Q: What does DFT-r2SCAN give for the (311) surface of YMgNi4 [F-43m] (ending in Ni over Y and, on the other side, ending in Mg over 3 Ni)?
A: The mean surface excess energy per unit area is 1.81 J m-2 and the average isotropic surface stress (positive = tensile) is 1.7 N/m.

Task: estimate the r2SCAN+rVV10 result for a (11-20) slab of HgInPSe [R3m, no. 160] (terminated by HgInPSe over HgInPSe, from the bulk band edges).
Answer: E_vac − E_CBM 5.16 eV

Task: estimate the r2SCAN+rVV10 result for LaSmNBr3 [C2/m].
Answer: volume 27.7 Å³ per atom

Q: What does r2SCAN with HSE06 band edges give for the point defect F_O in calcium copper oxide CaCu2O4 [I4_1/a, no. 88]?
A: The (0/+) CTL above the VBM is 1.58 eV, the (0/+) CTL below the CBM is 0.69 eV, the (-/0) CTL above the VBM is 1.99 eV and the (-/0) CTL below the CBM is 0.28 eV.

Task: estimate the DFT-r2SCAN result for a (011) slab of neodymium nickel carbide NdNiC2 [Amm2, no. 38] (terminated by a half layer of Nd over Ni).
Answer: vacuum work function 2.10 eV

Q: What does DFT-HSE06 give for a (001) slab of Ba3Te4O11 [P-1, no. 2] (terminated by O (out of BaO3) over Te, BaO2 (out of BaO3) and O, from the bulk band edges)?
A: The ionization energy is 5.72 eV.

Task: estimate the DFT-HSE06 result for a (100) slab of zinc beryllium telluride Zn3BeTe4 [P-43m, no. 215] (terminated by a half layer of Zn over 2 Te, from the bulk band edges).
Answer: ionization energy 5.34 eV

Q: What does DFT-r2SCAN give for the (10-11) surface of Ca2RhAl3 [P63/mmc] (ending in half a plane of Al over Rh and, on the other side, ending in half a plane of Al over Ca)?
A: The mean surface excess energy per unit area is 1.20 J m-2 and the average isotropic surface stress (positive = tensile) is 1.1 N/m.

Q: What does DFT-r2SCAN give for a (011) slab of intermetallic Y2Ru2In [Immm, no. 71] (terminated by a half layer of In over YRu)?
A: The vacuum work function is 3.78 eV.

Q: What does DFT-r2SCAN give for a (010) slab of RbY(SeO3)Cl2 [P-1, no. 2] (terminated by O over Cl, from the bulk band edges)?
A: The ionization energy is 7.38 eV.

Task: estimate the DFT-HSE06 result for the point defect H_i in ordered In1.5Ga0.5O3 [Ia-3, no. 206].
Answer: (0/+) CTL above the VBM 2.72 eV and (0/+) CTL below the CBM 0.02 eV

Q: What does DFT-r2SCAN give for Pa3Rh3Sb4 [I-43d]?
A: The volume is 22.2 Å³ per atom.